compound, system, method, remark, adsorption energy before reaction (negative if bound) [eV], "reaction energy (from the separated reactants to the separated products, at the best site found) [eV]", "reaction energy (from the separated reactants to the adsorbed products, before desorption) [eV]"
α-cristobalite SiO2(101) with 4.9 single silanols per nm², "reaction O-Co(C5H5)* + N2H4 → O-Co(NHNH2)* + CpH (co-reactant's ligand exchange; following O-H* + CoCp2 → O-Co(C5H5)* + CpH; the grafted Co is bonded to one O and one OH of the surface), 1.63 nm² cell", ωB97M-V//r2SCAN+rVV10, not checked against measurements; its electronic state is in doubt; the reference surface isn't in its lowest form, -1.45, 1.11, 0.23